Relaxed structures from a DFT study of interstitial H near the interface of orthorhombic HfO2(100) on amorphous SiO2

They can include metastable forms and reference structures, such as a clean host or a free molecule. Learned potentials proposed many of the starting structures, and made any amorphous part.

A periodic cell (HHf50O174Si37, charge -1), relaxed in r2SCAN:
262
Lattice="11.2608 0 0 0.0512 11.2991 0 0 0 25.829" pbc="T T T"
O 9.663 7.992 0.017
O 2.885 6.043 0.136
O 11.213 10.244 0.068
O 6.717 1.105 0.161
O 4.959 7.671 0.216
O 9.285 1.904 0.28
O 0.359 6.772 0.324
O 7.26 8.861 0.284
O 4.889 4.17 0.438
O 2.492 10.949 0.448
Hf 2.436 1.865 0.937
Hf 9.094 4.12 0.938
Hf 1.116 4.951 0.927
Hf 3.568 9.314 1.084
Hf 11.276 8.586 1.191
Hf 4.625 5.91 1.27
Hf 6.825 10.71 1.257
Hf 10.461 0.618 1.416
Hf 5.893 2.804 1.357
Hf 8.216 7.391 1.407
O 4.247 1.616 1.821
O 10.883 3.689 1.835
O 8.777 10.706 1.752
O 6.566 6.195 1.877
O 1.875 8.433 1.905
O 7.69 3.33 2.416
O 5.342 10.065 2.407
O 0.962 1.098 2.473
O 2.029 3.407 2.454
O 8.877 5.593 2.573
O 4.177 7.885 2.646
O 9.91 7.91 2.558
O 6.493 1.019 2.732
O 3.238 5.575 2.651
O 11.016 10.197 2.683
O 0.74 6.122 2.962
O 7.5 8.623 3.013
O 9.78 1.622 3.115
O 5.313 3.979 3.063
O 3.044 10.674 3.067
Hf 4.616 0.526 3.61
Hf 0.278 2.843 3.604
Hf 7.045 5.101 3.635
Hf 2.433 7.306 3.606
Hf 9.257 9.671 3.704
Hf 7.942 1.816 4.009
Hf 3.433 4.062 4.006
Hf 10.283 6.284 4.008
Hf 5.649 8.564 3.959
Hf 1.276 10.848 3.979
O 3.491 1.963 4.477
O 10.305 4.22 4.518
O 5.81 6.497 4.483
O 1.255 8.746 4.508
O 8.076 11.056 4.533
O 0.514 1.294 5.032
O 9.54 8.082 5.049
O 5.058 10.319 5.028
O 7.284 3.561 5.054
O 2.748 5.807 5.111
O 1.678 3.542 5.22
O 8.44 5.812 5.2
O 3.932 8.055 5.242
O 6.155 1.298 5.309
O 10.681 10.345 5.253
O 4.657 4.247 5.735
O 0.172 6.505 5.739
O 6.923 8.79 5.697
O 2.453 11.043 5.742
O 9.13 2.019 5.767
Hf 2.302 1.8 6.27
Hf 9.077 4.076 6.275
Hf 4.563 6.325 6.262
Hf 0.082 8.602 6.252
Hf 6.832 10.857 6.269
Hf 10.333 0.631 6.599
Hf 5.843 2.87 6.65
Hf 1.366 5.112 6.646
Hf 8.095 7.399 6.579
Hf 3.647 9.641 6.602
O 6.404 6.197 7.108
O 1.92 8.509 7.13
O 4.119 1.726 7.189
O 10.904 3.945 7.162
O 8.646 10.78 7.163
O 0.838 1.129 7.593
O 9.871 7.927 7.63
O 5.404 10.199 7.648
O 7.617 3.422 7.706
O 3.154 5.635 7.682
O 8.756 5.658 7.816
O 4.274 7.937 7.84
O 11.006 10.167 7.801
O 1.994 3.37 7.915
O 6.51 1.147 7.95
O 7.505 8.515 8.339
O 9.743 1.725 8.431
O 5.245 3.928 8.427
O 0.772 6.224 8.351
O 3.077 10.763 8.38
Hf 4.731 0.634 8.941
Hf 0.189 2.869 8.93
Hf 6.928 5.192 8.889
Hf 2.505 7.397 8.859
Hf 9.196 9.698 8.857
Hf 1.224 10.781 9.131
Hf 10.174 6.395 9.163
Hf 7.905 1.913 9.331
Hf 3.419 4.018 9.331
Hf 5.684 8.665 9.277
O 1.206 8.72 9.642
O 5.675 6.563 9.676
O 10.267 4.319 9.807
O 8.228 11.202 9.942
O 3.515 1.94 9.973
O 0.628 1.213 10.096
O 2.721 5.807 10.239
O 9.56 8.132 10.214
O 5.13 10.423 10.243
O 10.666 10.336 10.333
O 7.269 3.694 10.391
O 8.376 5.945 10.374
O 3.868 8.159 10.512
O 6.153 1.442 10.601
O 1.594 3.525 10.6
O 4.627 4.275 11.046
O 11.255 6.532 11.005
O 6.962 8.905 10.959
O 9.104 2.189 11.147
O 2.245 10.801 11.105
Hf 4.443 6.371 11.422
Hf 0.127 8.629 11.416
Hf 2.167 1.544 11.492
Hf 9.007 4.253 11.472
Hf 6.707 10.916 11.647
Hf 9.952 0.4 11.656
Hf 1.233 5.251 11.828
Hf 8.203 7.521 11.819
Hf 5.891 3.028 12.092
O 6.36 6.31 12.14
O 1.82 8.188 12.27
Hf 3.343 9.463 12.273
O 10.821 3.973 12.472
O 0.285 1.464 12.596
O 8.44 11.026 12.565
O 3.011 5.776 12.812
O 3.471 0.982 12.927
O 9.863 8.142 12.85
O 10.962 10.273 12.905
O 8.762 5.769 12.966
O 6.082 1.243 13.109
O 4.606 7.7 13.146
O 5.171 10.33 13.057
O 1.901 3.257 13.234
O 7.46 3.764 13.204
Si 0.282 2.863 13.384
O 7.276 8.218 13.531
O 4.54 3.396 13.573
Si 6.086 7.176 13.555
Si 4.782 0.486 13.758
O 0.798 5.818 13.756
Si 10.297 9.241 13.988
Si 7.808 5.11 14.13
O 2.708 9.83 14.138
Si 2.278 6.09 14.302
Si 3.161 3.476 14.368
O 6.468 5.958 14.601
O 10.973 2.704 14.834
O 0.306 8.671 14.792
Si 1.878 8.893 15.143
O 9.148 9.574 15.075
O 2.885 4.853 15.159
O 2.546 7.41 15.166
O 4.736 0.635 15.384
O 2.836 2.308 15.444
O 8.692 4.935 15.466
O 0.352 0.284 15.855
Si 11.023 1.756 16.147
Si 4.065 1.783 16.358
O 9.435 7.332 16.404
O 5.023 3.1 16.519
O 9.478 1.546 16.564
Si 9.138 8.926 16.581
Si 9.374 5.747 16.71
O 1.785 9.517 16.65
O 10.781 5.019 17.059
Si 0.53 10.46 17.055
O 0.559 2.63 17.25
O 7.462 3.01 17.303
O 10.391 9.655 17.316
O 7.728 9.153 17.395
Si 6.002 3.508 17.745
Si 8.678 2.119 17.842
O 3.626 1.356 17.86
Si 11.059 3.786 18.096
O 6.045 5.086 18.13
O 8.577 5.545 18.081
O 0.758 0.05 18.361
O 8.105 0.879 18.681
O 9.706 3.07 18.666
Si 7.063 8.923 18.899
O 5.537 2.657 19.03
Si 7.273 5.78 18.97
O 7.186 7.354 19.204
Si 4.177 1.826 19.344
O 0.679 4.258 19.338
O 5.485 9.197 19.262
O 1.221 6.832 19.612
O 0.532 9.311 19.842
O 7.936 9.849 19.899
Si 0.412 10.921 19.875
Si 8.506 0.041 20.008
O 4.564 0.544 20.203
O 10.14 11.296 20.155
O 3.244 2.754 20.302
O 3.056 8.623 20.287
O 7.456 5.069 20.402
Si 1.124 5.401 20.361
Si 1.502 8.2 20.444
Si 4.621 8.857 20.627
O 1.392 0.286 20.876
O 2.576 5.126 20.983
O 5.046 4.43 21.105
O 7.901 0.831 21.254
O 5.225 7.519 21.333
Si 3.554 3.93 21.403
O 0.123 5.525 21.635
Si 6.538 4.616 21.654
Si 4.435 0.263 21.817
O 4.755 9.959 21.807
O 0.994 7.961 21.977
O 7.129 3.23 22.205
Si 7.145 1.629 22.401
Si 1.321 0.755 22.503
O 3.094 0.754 22.465
H 11.078 0.795 22.462
O 5.664 1.038 22.571
O 6.466 5.767 22.802
Si 0.424 6.654 22.767
Si 5.474 7.053 22.86
O 3.476 3.684 23.012
O 1.353 2.287 23.214
O 4.088 6.75 23.622
O 10.346 6.789 23.661
O 6.218 8.224 23.733
O 1.407 10.839 23.699
O 8.035 1.414 23.75
O 1.605 6.291 23.801
Si 2.583 2.842 24.089
Si 2.817 6.996 24.623
O 3.401 1.792 25.003
Si 7.911 1.934 25.24
Si 10.163 6.446 25.247
O 2.657 8.51 25.173
Si 5.897 8.7 25.223
Si 1.217 11.069 25.234
O 1.941 3.599 25.497
O 10.654 4.791 25.494
O 7.434 3.438 25.611
O 5.227 10.124 25.614
O 0.633 1.238 25.774
O 8.616 5.9 25.803

A periodic cell (HHf50O174Si37, charge +1), relaxed in r2SCAN:
262
Lattice="11.2608 0 0 0.0512 11.2991 0 0 0 25.829" pbc="T T T"
O 9.664 7.984 0.001
O 11.173 10.242 0.045
O 6.702 1.099 0.119
O 2.887 6.012 0.147
O 4.936 7.674 0.223
O 9.286 1.908 0.282
O 0.373 6.786 0.322
O 7.242 8.861 0.263
O 2.498 10.96 0.317
O 4.887 4.164 0.398
Hf 9.107 4.122 0.954
Hf 1.125 5.001 1.002
Hf 2.352 1.835 1.06
Hf 3.554 9.293 1.081
Hf 11.257 8.587 1.194
Hf 6.812 10.707 1.241
Hf 5.897 2.817 1.348
Hf 4.63 5.885 1.287
Hf 10.413 0.624 1.437
Hf 8.209 7.388 1.39
O 4.225 1.602 1.731
O 8.76 10.723 1.734
O 10.904 3.67 1.833
O 6.572 6.191 1.856
O 1.865 8.44 1.883
O 0.956 1.089 2.443
O 7.689 3.325 2.413
O 5.322 10.048 2.37
O 2.033 3.37 2.457
O 3.189 5.552 2.625
O 8.878 5.59 2.562
O 4.159 7.869 2.637
O 9.902 7.906 2.551
O 6.462 1.026 2.705
O 10.997 10.203 2.672
O 0.722 6.097 2.917
O 5.298 4.013 3.014
O 7.494 8.63 2.984
O 3.019 10.695 2.982
O 9.774 1.622 3.113
Hf 4.608 0.511 3.593
Hf 0.252 2.849 3.64
Hf 7.052 5.105 3.636
Hf 2.435 7.298 3.616
Hf 9.248 9.662 3.716
Hf 7.92 1.815 4.018
Hf 3.439 4.064 4.021
Hf 10.269 6.291 4.017
Hf 5.651 8.556 3.952
Hf 1.273 10.823 3.984
O 3.499 1.965 4.437
O 10.301 4.226 4.508
O 5.806 6.495 4.46
O 1.253 8.744 4.485
O 8.069 11.058 4.51
O 0.517 1.279 5.005
O 7.273 3.565 5.043
O 9.534 8.08 5.043
O 5.052 10.32 4.993
O 2.748 5.806 5.096
O 1.678 3.536 5.209
O 8.444 5.812 5.188
O 3.929 8.053 5.227
O 10.685 10.337 5.247
O 6.159 1.298 5.293
O 9.133 2.023 5.746
O 4.659 4.247 5.716
O 0.185 6.508 5.71
O 6.92 8.789 5.673
O 2.47 11.041 5.701
Hf 2.305 1.794 6.267
Hf 9.07 4.077 6.288
Hf 4.563 6.328 6.268
Hf 0.079 8.6 6.264
Hf 6.831 10.857 6.268
Hf 10.326 0.63 6.604
Hf 8.088 7.402 6.587
Hf 3.648 9.639 6.603
Hf 5.841 2.868 6.654
Hf 1.365 5.112 6.653
O 10.903 3.951 7.149
O 6.406 6.195 7.092
O 1.922 8.516 7.115
O 8.646 10.777 7.145
O 4.12 1.724 7.166
O 0.843 1.126 7.572
O 9.874 7.923 7.62
O 5.405 10.198 7.63
O 7.619 3.42 7.697
O 3.155 5.637 7.67
O 8.754 5.661 7.809
O 4.276 7.937 7.827
O 11.004 10.17 7.799
O 6.51 1.149 7.934
O 1.994 3.371 7.904
O 0.773 6.232 8.334
O 7.506 8.517 8.322
O 9.747 1.726 8.411
O 5.245 3.927 8.413
O 3.077 10.768 8.357
Hf 4.736 0.636 8.938
Hf 0.193 2.87 8.929
Hf 6.93 5.192 8.894
Hf 2.511 7.398 8.861
Hf 9.197 9.7 8.862
Hf 1.23 10.78 9.132
Hf 10.177 6.395 9.167
Hf 7.908 1.912 9.331
Hf 3.421 4.017 9.336
Hf 5.688 8.664 9.279
O 1.213 8.722 9.633
O 5.678 6.564 9.664
O 10.275 4.322 9.8
O 8.227 11.203 9.922
O 3.518 1.942 9.958
O 0.632 1.216 10.086
O 2.724 5.811 10.232
O 9.567 8.137 10.209
O 5.137 10.426 10.23
O 10.671 10.339 10.331
O 7.277 3.696 10.382
O 8.382 5.949 10.369
O 3.874 8.162 10.502
O 6.158 1.444 10.587
O 1.599 3.527 10.592
O 6.972 8.907 10.944
O 4.635 4.28 11.037
O 11.264 6.536 10.999
O 9.114 2.189 11.132
O 2.255 10.805 11.096
Hf 4.45 6.376 11.42
Hf 0.139 8.633 11.415
Hf 2.177 1.544 11.489
Hf 9.014 4.256 11.47
Hf 6.718 10.918 11.639
Hf 9.971 0.406 11.658
Hf 1.239 5.255 11.832
Hf 8.218 7.531 11.823
Hf 5.899 3.034 12.088
O 6.368 6.328 12.133
O 1.83 8.198 12.272
Hf 3.352 9.47 12.283
O 10.825 3.976 12.48
O 8.454 11.021 12.549
O 0.299 1.472 12.594
O 3.02 5.784 12.809
O 3.486 0.989 12.92
O 9.884 8.154 12.86
O 10.99 10.283 12.905
O 8.772 5.78 12.955
O 6.1 1.25 13.098
O 4.612 7.716 13.137
O 5.187 10.338 13.05
O 1.914 3.268 13.223
O 7.47 3.776 13.193
Si 0.298 2.869 13.386
Si 6.093 7.194 13.55
O 7.287 8.234 13.527
O 4.554 3.403 13.569
Si 4.8 0.496 13.749
O 0.809 5.832 13.755
Si 10.334 9.254 13.992
Si 7.814 5.125 14.117
O 2.732 9.844 14.152
Si 2.29 6.102 14.3
Si 3.171 3.49 14.358
O 6.475 5.972 14.592
O 11.023 2.695 14.849
O 0.338 8.694 14.812
O 9.202 9.604 15.095
O 2.895 4.862 15.155
O 2.57 7.416 15.169
Si 1.911 8.901 15.159
O 4.763 0.658 15.377
O 2.848 2.321 15.438
O 8.704 4.955 15.449
O 0.406 0.289 15.938
Si 11.057 1.761 16.165
Si 4.088 1.807 16.336
O 9.504 7.344 16.396
O 5.031 3.136 16.511
O 9.505 1.558 16.567
Si 9.206 8.934 16.586
Si 9.408 5.758 16.68
O 1.833 9.509 16.682
O 10.807 5.01 17.017
Si 0.593 10.454 17.114
O 0.583 2.62 17.288
O 7.48 3.063 17.271
O 7.781 9.137 17.384
O 10.443 9.66 17.373
Si 6.023 3.565 17.713
Si 8.684 2.162 17.814
O 3.659 1.378 17.851
Si 11.072 3.803 18.08
O 6.079 5.138 18.124
O 8.623 5.561 18.064
O 0.911 11.293 18.469
O 8.056 0.937 18.647
O 9.717 3.093 18.662
Si 7.091 8.901 18.858
O 5.553 2.728 19.019
Si 7.33 5.793 18.962
O 5.482 9.086 19.165
Si 4.229 1.854 19.309
O 0.696 4.319 19.304
O 7.288 7.362 19.257
O 1.255 6.918 19.647
Si 8.447 0.078 19.95
O 7.855 9.903 19.875
Si 0.355 10.953 19.942
O 10.029 0.024 20.103
O 4.657 0.552 20.147
O 0.541 9.377 20.098
Si 1.167 5.448 20.321
O 3.278 2.688 20.353
O 7.489 5.054 20.387
O 3.089 8.734 20.374
Si 1.555 8.234 20.547
Si 4.698 8.789 20.572
O 2.652 5.151 20.866
O 1.093 0.481 21.08
O 7.911 0.866 21.232
O 5.096 4.375 21.156
O 5.198 7.435 21.313
Si 3.579 3.951 21.355
O 0.202 5.505 21.628
Si 4.693 0.18 21.715
Si 6.598 4.627 21.656
O 5.066 9.913 21.695
O 1.115 7.915 22.081
O 7.214 3.264 22.243
Si 7.233 1.672 22.41
O 3.301 0.449 22.474
Si 1.705 0.665 22.536
O 5.73 1.078 22.581
O 6.506 5.771 22.804
Si 0.475 6.598 22.798
Si 5.474 7.022 22.857
O 3.376 3.725 22.969
O 1.425 2.138 23.168
O 4.095 6.692 23.622
O 1.211 10.899 23.636
O 10.381 6.754 23.658
O 6.183 8.218 23.718
O 8.107 1.415 23.753
O 1.63 6.169 23.834
Si 2.523 2.931 24.074
H 3.933 1.088 24.442
Si 2.825 6.952 24.626
O 3.477 1.817 24.883
O 2.647 8.481 25.129
Si 7.917 1.937 25.244
Si 10.18 6.435 25.247
Si 5.874 8.694 25.211
Si 1.144 11.074 25.228
O 1.985 3.516 25.514
O 10.694 4.789 25.521
O 7.436 3.438 25.611
O 5.201 10.13 25.568
O 0.621 1.254 25.746
O 8.638 5.883 25.793

A periodic cell (HHf50O174Si37, charge -1), relaxed in r2SCAN:
262
Lattice="11.2608 0 0 0.0512 11.2991 0 0 0 25.829" pbc="T T T"
O 2.893 5.971 0.095
O 9.674 7.967 0.073
O 11.185 10.236 0.059
O 6.734 1.025 0.183
O 9.316 1.896 0.22
O 4.936 7.604 0.199
O 0.41 6.802 0.301
O 7.259 8.785 0.262
O 2.523 10.931 0.319
O 4.863 4.089 0.358
Hf 9.135 4.092 0.88
Hf 2.353 1.841 1.081
Hf 1.137 5.039 1.068
Hf 3.579 9.258 1.072
Hf 11.236 8.578 1.217
Hf 4.605 5.799 1.27
Hf 6.847 10.573 1.312
Hf 10.433 0.668 1.436
Hf 5.899 2.785 1.364
Hf 8.175 7.3 1.534
O 4.218 1.586 1.747
O 8.825 10.809 1.718
O 10.963 3.585 1.768
O 6.544 6.116 1.774
O 1.879 8.421 1.862
O 5.22 10.037 2.332
O 7.667 3.309 2.412
O 9.034 5.436 2.439
O 0.972 1.092 2.456
O 2.05 3.347 2.493
O 3.081 5.537 2.559
O 4.173 7.808 2.632
O 9.9 7.959 2.614
O 11.023 10.23 2.676
O 6.452 0.987 2.752
O 7.442 9.028 2.83
O 0.663 6.119 2.91
O 5.241 4.07 2.952
O 2.989 10.687 3.005
O 9.776 1.645 3.128
Hf 4.589 0.469 3.587
Hf 0.232 2.872 3.637
Hf 7.113 5.216 3.594
Hf 2.41 7.298 3.589
Hf 9.259 9.736 3.686
Hf 5.73 8.444 3.922
Hf 7.899 1.857 4.013
Hf 3.445 4.066 3.998
Hf 10.115 6.34 3.992
Hf 1.268 10.845 3.992
O 3.508 1.966 4.447
O 10.296 4.217 4.526
O 5.695 6.421 4.484
O 1.255 8.756 4.486
O 8.117 11.112 4.567
O 0.52 1.301 5.015
O 5.089 10.299 4.982
O 7.263 3.59 5.065
O 2.736 5.811 5.073
O 9.498 8.155 5.083
O 1.676 3.548 5.223
O 3.919 8.06 5.226
O 6.158 1.309 5.32
O 8.475 5.775 5.274
O 10.706 10.361 5.257
O 4.616 4.228 5.744
O 0.15 6.534 5.701
O 6.918 8.771 5.663
O 2.489 11.058 5.715
O 9.13 2.031 5.764
Hf 4.549 6.323 6.247
Hf 0.075 8.599 6.237
Hf 6.834 10.86 6.238
Hf 2.314 1.815 6.253
Hf 9.076 4.06 6.294
Hf 10.325 0.638 6.59
Hf 5.851 2.89 6.633
Hf 1.337 5.139 6.612
Hf 8.099 7.407 6.577
Hf 3.667 9.635 6.566
O 6.396 6.208 7.104
O 1.919 8.529 7.119
O 4.121 1.739 7.182
O 10.909 3.968 7.17
O 8.642 10.788 7.17
O 0.839 1.139 7.571
O 9.874 7.937 7.642
O 5.406 10.207 7.626
O 7.615 3.433 7.726
O 3.125 5.652 7.664
O 8.748 5.673 7.843
O 4.272 7.952 7.842
O 11.004 10.179 7.802
O 1.995 3.379 7.913
O 6.512 1.158 7.952
O 0.762 6.25 8.337
O 7.505 8.533 8.334
O 9.746 1.745 8.43
O 5.242 3.956 8.423
O 3.082 10.774 8.366
Hf 2.5 7.411 8.838
Hf 4.728 0.646 8.915
Hf 0.196 2.884 8.92
Hf 6.924 5.213 8.883
Hf 9.202 9.712 8.851
Hf 1.232 10.793 9.11
Hf 10.172 6.414 9.163
Hf 7.901 1.931 9.323
Hf 3.416 4.04 9.309
Hf 5.684 8.682 9.265
O 1.218 8.737 9.645
O 5.676 6.587 9.681
O 10.28 4.337 9.816
O 3.527 1.96 9.967
O 8.245 11.221 9.955
O 0.647 1.225 10.08
O 2.726 5.828 10.233
O 9.563 8.153 10.226
O 5.149 10.442 10.227
O 10.676 10.354 10.331
O 7.271 3.715 10.396
O 8.379 5.967 10.386
O 3.871 8.182 10.526
O 6.162 1.462 10.601
O 1.596 3.542 10.599
O 4.627 4.295 11.046
O 11.268 6.557 11.006
O 6.966 8.92 10.963
O 9.109 2.21 11.147
O 2.265 10.818 11.102
Hf 4.453 6.39 11.416
Hf 0.136 8.652 11.408
Hf 2.18 1.559 11.472
Hf 9.015 4.273 11.465
Hf 9.947 0.418 11.644
Hf 6.719 10.934 11.634
Hf 1.239 5.269 11.819
Hf 8.214 7.545 11.822
Hf 5.899 3.049 12.069
O 6.369 6.332 12.148
O 1.817 8.224 12.3
Hf 3.348 9.479 12.269
O 10.823 3.996 12.486
O 0.291 1.485 12.584
O 8.448 11.037 12.572
O 3.011 5.803 12.808
O 3.474 1.017 12.932
O 9.883 8.165 12.867
O 10.982 10.305 12.906
O 8.774 5.793 12.968
O 5.175 10.355 13.047
O 6.093 1.267 13.105
O 1.912 3.284 13.224
O 7.464 3.784 13.202
O 4.612 7.718 13.157
Si 0.298 2.88 13.371
O 7.288 8.238 13.546
O 4.558 3.423 13.579
Si 6.094 7.199 13.558
Si 4.79 0.512 13.741
O 0.801 5.847 13.756
Si 10.329 9.273 13.985
Si 7.81 5.13 14.114
O 2.739 9.86 14.164
Si 3.17 3.511 14.349
Si 2.281 6.121 14.294
O 6.479 5.979 14.609
O 11.03 2.709 14.842
O 0.328 8.729 14.828
O 9.194 9.611 15.094
O 2.89 4.881 15.153
O 2.55 7.43 15.181
Si 1.907 8.923 15.159
O 4.752 0.665 15.377
O 2.844 2.348 15.442
O 8.704 4.951 15.452
O 0.405 0.3 15.931
Si 11.067 1.777 16.153
Si 4.08 1.816 16.329
O 9.502 7.343 16.406
O 5.039 3.132 16.52
O 9.514 1.575 16.561
Si 9.203 8.935 16.577
Si 9.407 5.755 16.676
O 1.825 9.527 16.692
O 10.81 5.017 17.025
Si 0.579 10.469 17.112
O 0.592 2.633 17.28
O 7.485 3.044 17.298
O 7.774 9.131 17.374
O 10.43 9.67 17.371
Si 6.025 3.545 17.728
O 3.642 1.387 17.844
Si 8.704 2.153 17.824
Si 11.082 3.808 18.083
O 6.078 5.118 18.135
O 8.622 5.542 18.059
O 0.811 0.037 18.462
O 8.106 0.91 18.651
O 9.733 3.087 18.67
Si 7.089 8.883 18.847
O 5.554 2.695 19.025
Si 7.334 5.775 18.964
O 5.481 9.056 19.149
O 7.303 7.346 19.244
Si 4.216 1.838 19.309
O 0.702 4.317 19.311
O 1.294 6.899 19.647
O 7.847 9.883 19.868
Si 0.361 10.945 19.945
Si 8.453 0.05 19.966
O 0.599 9.37 20.019
O 4.621 0.515 20.124
O 10.079 11.256 20.162
Si 1.17 5.44 20.342
O 3.281 2.675 20.36
O 7.496 5.034 20.383
O 3.113 8.708 20.402
Si 1.571 8.223 20.544
Si 4.723 8.762 20.577
O 2.644 5.121 20.897
O 1.093 0.465 21.087
O 5.102 4.353 21.148
O 7.891 0.843 21.229
O 5.242 7.412 21.3
Si 3.586 3.928 21.381
O 0.176 5.53 21.62
Si 4.684 0.156 21.7
Si 6.604 4.601 21.657
O 5.111 9.901 21.674
O 1.064 7.944 22.058
O 7.233 3.238 22.225
Si 7.22 1.649 22.418
O 3.294 0.385 22.46
O 5.7 1.092 22.541
Si 1.705 0.643 22.553
O 6.524 5.742 22.797
Si 0.453 6.621 22.805
Si 5.492 6.996 22.858
O 3.406 3.692 22.986
O 1.455 2.128 23.157
O 4.099 6.654 23.575
O 1.207 10.883 23.645
O 10.376 6.785 23.674
O 6.196 8.187 23.707
O 8.06 1.361 23.761
O 1.645 6.176 23.775
Si 2.542 2.909 24.102
H 3.937 1.034 24.471
Si 2.839 6.934 24.601
O 3.486 1.78 24.887
O 2.677 8.464 25.078
Si 5.897 8.632 25.223
Si 1.164 11.049 25.249
Si 7.896 1.874 25.27
Si 10.17 6.451 25.278
O 2.001 3.503 25.522
O 10.719 4.812 25.522
O 7.408 3.38 25.601
O 5.217 10.067 25.558
O 0.66 1.243 25.735
O 8.63 5.874 25.762
